{"formula": "Al1 Ti2 W1", "sg": "Fm-3m", "xc": "HSE06", "remark": "doubtful: the average over energy may be far from the value at the Fermi level itself, and can even change the other way", "density of electronic states g(E) within roughly 0.4 eV on either side of the Fermi level [states/eV per atom]": 0.508}
{"formula": "A15 Nb3Pt", "sg": "Pm-3n", "case": "Pb_{Nb}, 8.33% Pb", "xc": "OFR2", "density of electronic states g(E) within roughly 0.4 eV on either side of the Fermi level [states/eV per atom]": 0.878}